Compound & Space group & Method & Result & experiment \\
\hline
LiZn3Ti2V2N8 & P-4 & r²SCAN & mass density 4.61 g cm⁻³; energy relative to the most stable decomposition products 91 meV per atom; crystal binding energy relative to isolated atoms 4.87 eV/atom; Fermi-level density of states 0.25 per eV per atom & - \\
Li$_{3}$Fe$_{2}$IrAs$_{3}$ (001) surface & Pmmn & r²SCAN & work function Φ 3.10 eV & - \\
TiMo$_{3}$Sn$_{2}$ & Pmm2 & r²SCAN & net magnetic moment μ 0.00 μB per atom & - \\
NiCu$_{4}$P$_{2}$ & P6$_{3}$cm & r2SCAN+rVV10 & formation energy from the elements -0.10 eV/atom & - \\
Zn$_{3}$MnO$_{4}$ & P3m1 & r2SCAN+U & rigidity modulus 37 GPa; tensile modulus 101 GPa & - \\
V$_{2}$O$_{3}$ & Pbca & r2SCAN+U & mass density 4.98 g cm⁻³; energy relative to the most stable decomposition products 25 meV per atom & V2O3 (corundum, R-3c): density = 4.87 g/cm³ (given as specific gravity) \\
Ti$_{2}$CoPd$_{5}$ & Cmcm & r²SCAN & mass density 9.92 g cm⁻³; crystal binding energy relative to isolated atoms 4.85 eV/atom; Fermi-level density of states 0.485 per eV per atom & - \\
Bi$_{2}$PdHfO$_{6}$ & P2$_{1}$/c & r2SCAN+rVV10 & theoretical minimum direct energy gap 1.27 eV & - \\